Calculations on Cr_Al in beta-aluminum titanate (doped with 8.33% chromium) with r²SCAN+rVV10 yield a net spin moment of the cell of 3 μB and a largest spin moment on one atom of 2.461 μB.